At the r2SCAN+U level, CrWF6(01-12) surface (R-3) (F-terminated, with 2 F beneath, from the bulk band edges) shows a valence band maximum below the vacuum level of 6.5 eV.
At the r2SCAN+rVV10 level, BaLa2S4(102) surface (Pnma) (BaS-terminated, with Ba beneath, from the bulk band edges) shows a valence band maximum below the vacuum level of 4.8 eV.
At the HSE06 level, C10H12Br10S8(001) surface (P-1) (H-terminated, with H and C beneath, from the bulk band edges) shows a valence band maximum below the vacuum level of 5.5 eV.
According to HSE06, CaCr(PO4)2(100) surface (C2/m) (O-terminated, with O beneath, from the bulk band edges) has a valence band maximum below the vacuum level of 8.9 eV.
At the r²SCAN level, trirutile-type magnesium ditantalate(101) surface (terminated by half a layer of Mg, with O beneath, from the bulk band edges) shows a valence band maximum below the vacuum level of 7.2 eV.
According to HSE06, the (11-1) surface of Tl2Se3 (C2/c) (ending in Tl over Tl and Se, from the bulk band edges) has a valence band maximum below the vacuum level of 4.5 eV.
According to HSE06, ordered Ga0.5Al0.5N(010) surface (Pmc2_1) (GaN-terminated, with AlN beneath, from the bulk band edges) has a valence band maximum below the vacuum level of 6.7 eV.
According to HSE06, the (001) surface of Zn2SeS (P-4m2) (ending in half a plane of Zn over S, from the bulk band edges) has a valence band maximum below the vacuum level of 6.1 eV.
At the r²SCAN level, La3CoGaS7(11-20) surface (P6_3) (terminated by half a layer of S, with half a layer of Co2Ga2S2, half a layer of S, La, 2 S, S, LaS, La, La, LaS, S, 2 S, La and 2 S beneath, from the bulk band edges) shows a valence band maximum below the vacuum level of 5.6 eV.
At the HSE06 level, the (100) facet of CrO(SeO4) (P-1) (terminated by half a layer of O, with Se, O, half a layer of O and O beneath, from the bulk band edges) shows a valence band maximum below the vacuum level of 9.6 eV.
According to HSE06, Sr3CaRhO6(02-21) surface (R-3c) (O-terminated, with SrCaO (out of SrCaO2) and O beneath, from the bulk band edges) has a valence band maximum below the vacuum level of 4.2 eV.
According to HSE06, the (110) surface of La3Ta2N5Se2 (I4/mmm) (ending in half a plane of N over La3Ta2NSe2, from the bulk band edges) has a valence band maximum below the vacuum level of 5.2 eV.
According to r2SCAN+U, the (010) surface of Ni(BF4)F (C2/c) (ending in 2 F over B, from the bulk band edges) has a valence band maximum below the vacuum level of 9.0 eV.
At the r²SCAN level, chalcopyrite GaAs0.5P0.5(102) surface (Ga2AsP-terminated, with Ga2AsP beneath, from the bulk band edges) shows a valence band maximum below the vacuum level of 5.3 eV.
According to r²SCAN, LiSr2ReN4(10-2) surface (P2_1/m) (terminated by SrN (out of Sr2N), with Sr (out of Sr2N) and N beneath, from the bulk band edges) has a valence band maximum below the vacuum level of 3.0 eV.
At the HSE06 level, the (10-10) facet of barium gallate (BaGa2O4) (P6_322) (Ga2O3-terminated, with Ga2O3 beneath, from the bulk band edges) shows a valence band maximum below the vacuum level of 7.9 eV.
At the HSE06 level, the (010) facet of zinc diselenite (ZnSe2O5) (Pbcn) (ZnO3-terminated, with 2 Se beneath, from the bulk band edges) shows a valence band maximum below the vacuum level of 7.9 eV.
According to HSE06, the (001) surface of Ag2CdSiTe2Se2 (C2) (ending in half a plane of Cd over Te, from the bulk band edges) has a valence band maximum below the vacuum level of 5.7 eV.
According to HSE06, BaInAlF6(11-20) surface (P3m1) (terminated by 2 F, with BaInAlF2 beneath, from the bulk band edges) has a valence band maximum below the vacuum level of 6.2 eV.
At the HSE06 level, layered perovskite calcium pyroniobate(100) surface (P2_1) (terminated by half a layer of O, with Nb beneath, from the bulk band edges) shows a valence band maximum below the vacuum level of 7.5 eV.
According to HSE06, Ba3SrCa2Te6(512) surface (C2/m) (terminated by BaCaTe2 (out of Ba3SrCa2Te6), with Ba3SrCa2Te6 beneath, from the bulk band edges) has a valence band maximum below the vacuum level of 4.8 eV.
According to HSE06, monoclinic copper(II) niobate(010) surface (terminated by half a layer of Cu, with O, O, Nb, O, O, Nb, O, O and Cu beneath, from the bulk band edges) has a valence band maximum below the vacuum level of 8.1 eV.
According to r²SCAN, the (010) facet of zinc molybdenum oxide (ZnMoO4) (P2/c) (terminated by 2 O, with Zn beneath, from the bulk band edges) has a valence band maximum below the vacuum level of 7.3 eV.
At the r2SCAN+rVV10 level, Bi4In2S9(0001) surface (P-3c1) (Bi-terminated, with 3 S and In beneath, from the bulk band edges) shows a valence band maximum below the vacuum level of 4.7 eV.